Calculated properties

Formula; Space group; System; Method; Remark; Result
Mg2Pd9In; P4/mmm; -; PBEsol; -; density of states within about 0.4 eV of the Fermi level 0.837 states/eV per atom
hafnium gold nitride (HfAuN); -; (010) film, about 10 Å thick (on the ordered crystal's own axes); TM; -; density of states within about 0.2 eV of the Fermi level 0.316 states/eV per atom
YbHg intermetallic; Pm-3m; -; r²SCAN; doubtful: the average over energy may be far from the value at the Fermi level itself, and can even change the other way; density of states within about 0.4 eV of the Fermi level 4.989 states/eV per atom
Pd2Au3CuSn6 intermetallic; C2/m; (110) face, 12.3 Å film; HSE06; -; density of states within about 0.2 eV of the Fermi level 0.380 states/eV per atom
Ti2Ta intermetallic; P6/mmm; (10-11) face, 11.3 Å film; EAM (force field); doubtful: the cells may differ in a second way, such as a distortion that only some of them made, so their differences needn't come from the stated change; surface energy 1.34 J/m²
TiAuAl intermetallic; P-6m2; (11-20) face, 10.9 Å film; PBEsol; -; density of states within about 0.2 eV of the Fermi level 1.065 states/eV per atom
hafnium zirconium antimonide (Hf2Zr3Sb3); P63/mcm; titanium on the hafnium site (Ti_Hf), 1 in 8; MS1; doubtful: it includes the strain energy of another functional's geometry; substitution energy -0.20 eV
MnFe2PtNi2 intermetallic; P4mm; -; PET-OMat-S (machine-learned potential); not the ground state; lowest optical phonon at the zone centre (negative if imaginary) 78.29 cm⁻¹
molybdenum gallium oxide (MoGaO3); C2/c; (110) face, 13.4 Å film; HSE06; not the ground state; calculated band gap 1.80 eV
ordered Sr0.5Ca0.5IrSi; P4mm; cobalt on the iridium site (Co_Ir), 1 in 8; r2SCAN-L; -; density of states within about 0.4 eV of the Fermi level 0.474 states/eV per atom
ordered In0.25Ga0.75N; P-4m2; neutral vacancy on the indium sublattice (V_In), 32-atom cell; mTASK; -; "net spin moment of the cell 3 μB; largest spin moment on one atom 0.571 μB"
WMo3S3Te5; Pm; neutral S vacancy (site 2 of 3), 24-atom cell, from the pure elements; r2SCAN+rVV10; -; formation energy 3.64 eV
NbCoAl5 intermetallic; P4/mmm; -; r²SCAN; -; density of states within about 0.4 eV of the Fermi level 0.451 states/eV per atom
Pd7InSb2As2; C2/m; neutral antimony self-interstitial (Sb_i), 48-atom cell, from the pure elements; r²SCAN; -; formation energy 0.80 eV
ordered TiSbTe0.5Se0.5; Imm2; -; r2SCAN+rVV10; -; density of states within about 0.4 eV of the Fermi level 0.276 states/eV per atom
TiSn3S2Se6; -; sheet; HLE17; -; ionization energy 7.52 eV
Ge2Si; Pmm2; neutral Ge vacancy (site 5 of 8), 48-atom cell; r²SCAN; -; "mean outward shift of the defect site's first shell of neighbours -0.263 Å; largest shift of a host atom 0.357 Å"
Nb4N5; I4/m; (100) surface, 3.4 Å film; r²SCAN; -; surface energy 1.87 J/m²
Ta4FePt intermetallic; P4/mcc; -; EAM (force field); -; "shear modulus (Hill average) 49.90 GPa; Young's modulus (Hill average) 135.7 GPa; elastic constant C11 221.4 GPa; elastic constant C12 167.1 GPa; elastic constant C13 120.8 GPa; elastic constant C33 201.6 GPa"
Mg3Zn4S5Se2; R3m; Sb substituting for Se (next to 4 Mg), 1 in 6; PBEsol+D3; doubtful: the moment doesn't fit the electron count, so bands are partly filled on this k-mesh; "calculated widest gap near the Fermi level 0.659 eV; calculated gap between filled and empty levels 0.000 eV"
breyite (CaSiO3); P-1; Bi substituting for Ca (site 1 of 3), 1 in 6; r²SCAN; -; "lattice constant a 6.693 Å; lattice constant b 6.724 Å; lattice constant c 9.603 Å; mean distance from the doped site to its 6 nearest neighbours 2.593 Å; change in volume per atom 3.966 %"
zirconium titanium vanadium sulfide (Zr2TiVS8); P-3m1; -; rev-vdW-DF2; -; largest spin moment on one atom 1.102 μB
magnesium hafnate (MgHfO3); R-3; -; PBEsol; doubtful; hole mass (harmonic mean over directions) 2.102 m_e
Zr2NbAu intermetallic; P4/mmm; (110) face, 9.7 Å film; HSE03; -; work function 4.07 eV